Simulation summary

At the PBEsol on HSE06 geometries level, Fe on Al's site in wurtzite AlN (P63mc) (charge 0, spin 5/2, about C3v symmetry, nucleus: N with 3 Al at 1.88 Å and 1 Fe at 1.97 Å, 1.97 Å from the atom with the most spin) shows an isotropic ¹⁴N hyperfine coupling a of 3.42 MHz, an axial ¹⁴N hyperfine coupling b (A∥ = a + 2b) of 0.87 MHz, a quadrupole coupling eQVzz/h of ¹⁴N of 0.36 MHz and a net spin on the atom (in its Voronoi cell) of 0.212 electrons.